First-principles data

According to LAK + defect scattering theory, an additional atom of hafnium in Al3 Hf1 (space group I4/mmm) (having taken the site of one Al, which it pushed off, D022 structure) (remark: not checked against measurements; less reliable, as a host atom has left its site) has a direction-averaged residual resistivity per atomic percent in the dilute limit of 18.1 μΩ cm per at.%.

According to RPBE + defect scattering theory, interstitial C next to a vacancy of Sc in ScSi (space group Cmcm) (in a hole beside the vacant site) (remark: not checked against measurements; probably only metastable against splitting into two defects) has a direction-averaged residual resistivity per atomic percent in the dilute limit of 67.2 μΩ cm per at.%.

At the PBEsol + defect scattering theory level, interstitial N next to a vacancy of Al in Al2Ti (space group Cmmm) (vacancy on the 2b Al site, with the a axis shorter than b) (remark: not checked against measurements) shows a direction-averaged residual resistivity per atomic percent in the dilute limit of 23.0 μΩ cm per at.%.

At the PBEsol + defect scattering theory level, a N interstitial defect neighboring a Lu-site vacancy in Al2 Lu1 (space group Fd-3m) (remark: not checked against measurements) shows a dilute-limit defect resistivity per at.% of 48.4 μΩ cm per at.%.

According to r2SCAN + defect scattering theory, O at a vacancy of Cu near Cu on Al's site in Al3 Cu2 (space group P-3m1) (replacing one 1a Al atom) (remark: not checked against measurements) has a direction-averaged residual resistivity per atomic percent in the dilute limit of 32.4 μΩ cm per at.%, an a-axis residual resistivity per atomic percent in the dilute limit of 28.7 μΩ cm per at.% and a c-axis residual resistivity per atomic percent in the dilute limit of 40.0 μΩ cm per at.%.

According to LAK + defect scattering theory, a C interstitial defect neighboring a Zr-site vacancy in Al1 Zr1 (space group Cmcm) (remark: not checked against measurements; only metastable, as the same atoms are lower as a pair) has a direction-averaged residual resistivity per atomic percent in the dilute limit of 51.5 μΩ cm per at.%.

According to r2SCAN + defect scattering theory, an added Al atom in CuAl (space group C2/m) (having taken the site of one Cu, which it pushed off, cell with β = 125°) (remark: not checked against measurements; less reliable, as a host atom has left its site) has a direction-averaged residual resistivity per atomic percent in the dilute limit of 6.61 μΩ cm per at.%, an a-axis residual resistivity per atomic percent in the dilute limit of 8.11 μΩ cm per at.%, a dρ_0,b/dc (c → 0) of 5.08 μΩ cm per at.% and a c-axis residual resistivity per atomic percent in the dilute limit of 6.20 μΩ cm per at.%.